First-principles data

DFT-r2SCAN run on Ga-Zn-O in the amorphous phase (Ga:Zn at. ratio 1:5), Zn atom (bonded to 4 O; 3.29 Å from the defect) at interstitial H (charge -1; as a hydroxyl; nearest metals Zn at 2.5 Å, Zn at 2.6 Å, Zn at 2.7 Å, Zn at 2.8 Å and Zn at 2.9 Å) (remark: not checked against measurements; a learned potential made the glass; metals trap two of the electrons, and in HSE06 such forms are almost never as stable as charge +1; includes a lasting rearrangement of the glass; without the cell's charged background, about 0.2 eV higher per unit of positive charge; with the core hole its sign may differ) finished: initial-state contribution to the Zn 1s binding energy shift from the average over Zn atoms in the defect-free film = 0.04 eV, Zn 1s binding energy shift in the initial-state approximation, relative to the same atom without the defect = -0.03 eV
DFT-r2SCAN run on In-Zn-O in the amorphous phase (In:Zn at. ratio 1:2), Zn atom (bonded to 3 O; to 4 O without the defect; 3.49 Å from the defect) at interstitial H (charge -1; as a hydroxyl; nearest metals Zn at 2.4 Å, Zn at 2.5 Å, Zn at 2.5 Å, Zn at 2.5 Å and In at 3.1 Å) (remark: not checked against measurements; a learned potential made the glass; it may ionize in a larger cell; metals trap two of the electrons, and in HSE06 such forms are almost never as stable as charge +1; includes a lasting rearrangement of the glass; without the cell's charged background, about 0.2 eV higher per unit of positive charge; with the core hole its sign may differ) finished: initial-state contribution to the Zn 1s binding energy shift from the average over Zn atoms in the defect-free film = 0.54 eV, Zn 1s binding energy shift in the initial-state approximation, relative to the same atom without the defect = 0.24 eV
DFT-r2SCAN run on Ga-Zn-O in the amorphous phase (Ga:Zn at. ratio 1:1), Zn atom (bonded to 4 O; 2.60 Å from the defect) at interstitial H (charge -1; as a hydroxyl; nearest metals Ga at 2.5 Å, Zn at 2.6 Å, Zn at 2.7 Å, Ga at 2.7 Å and Ga at 3.6 Å) (remark: not checked against measurements; a learned potential made the glass; metals trap two of the electrons; includes a lasting rearrangement of the glass; without the cell's charged background, about 0.2 eV higher per unit of positive charge; with the core hole its sign may differ) finished: initial-state contribution to the Zn 1s binding energy shift from the average over Zn atoms in the defect-free film = 0.41 eV, Zn 1s binding energy shift in the initial-state approximation, relative to the same atom without the defect = 0.43 eV
DFT-r2SCAN run on In-Zn-O in the amorphous phase (In:Zn at. ratio 1:5), Zn atom (bonded to 4 O; 2.97 Å from the defect) at interstitial H (charge +1; as a hydroxyl; nearest metals Zn at 2.3 Å, Zn at 2.4 Å, Zn at 2.8 Å, Zn at 2.8 Å and Zn at 2.8 Å) (remark: not checked against measurements; a learned potential made the glass; without the cell's charged background, about 0.2 eV higher per unit of positive charge; with the core hole its sign may differ) finished: initial-state contribution to the Zn 1s binding energy shift from the average over Zn atoms in the defect-free film = -0.09 eV, Zn 1s binding energy shift in the initial-state approximation, relative to the same atom without the defect = -0.11 eV
DFT-r2SCAN run on Ga-Zn-O in the amorphous phase (Ga:Zn at. ratio 1:2), Zn atom (bonded to 4 O; to 3 O without the defect; 3.29 Å from the defect) at an O vacancy (charge +2; the missing O was bonded to 3 Zn; nearest metals Zn at 2.1 Å, Zn at 2.7 Å, Zn at 2.7 Å, Ga at 3.2 Å and Zn at 3.3 Å) (remark: not checked against measurements; a learned potential made the glass; includes a lasting rearrangement of the glass; without the cell's charged background, about 0.2 eV higher per unit of positive charge; with the core hole its sign may differ) finished: initial-state contribution to the Zn 1s binding energy shift from the average over Zn atoms in the defect-free film = 0.23 eV, Zn 1s binding energy shift in the initial-state approximation, relative to the same atom without the defect = -0.20 eV
DFT-r2SCAN run on amorphous In-Ga-Zn-O (In:Ga:Zn = 1:2:1), Zn atom (bonded to 4 O; 3.86 Å from the defect) at interstitial H (charge -1; as a hydroxyl; nearest metals Ga at 2.4 Å, Ga at 2.4 Å, In at 2.8 Å, Ga at 2.9 Å and Ga at 3.0 Å) (remark: not checked against measurements; a learned potential made the glass; it may ionize in a larger cell; metals trap two of the electrons, and in HSE06 such forms are almost never as stable as charge +1; includes a lasting rearrangement of the glass; without the cell's charged background, about 0.2 eV higher per unit of positive charge; with the core hole its sign may differ) finished: initial-state contribution to the Zn 1s binding energy shift from the average over Zn atoms in the defect-free film = -0.23 eV, Zn 1s binding energy shift in the initial-state approximation, relative to the same atom without the defect = 0.22 eV